DFT results

When an O atom (bonded to 3 Ga at 1.84 to 1.97 Å) (the higher in coupling of 2 such) in glassy Ga₂O₃ (defect-free quenched configuration #7) is calculated with HSE06 on r2SCAN geometries (remark: such values missed their lab check; a learned potential made the glass), the quadrupole coupling C_Q of ¹⁷O is 5.88 MHz.

When an O atom (bonded to 2 Ga and 1 Zn; to 2 Ga and 2 Zn without the defect; 2.76 Å from the defect) at an O vacancy holding two H (charge +2; as one H on metal and a hydroxyl; the missing O was bonded to 2 Ga and 1 Zn; nearest metals Ga at 1.5 Å, Zn at 2.4 Å, Ga at 2.5 Å, Zn at 3.1 Å and Zn at 3.3 Å) in amorphous gallium-zinc oxide (1:1 Ga:Zn) is calculated with HSE06 on r2SCAN geometries (remark: such values missed their lab check; a learned potential made the glass), the quadrupole coupling C_Q of ¹⁷O is 4.78 MHz.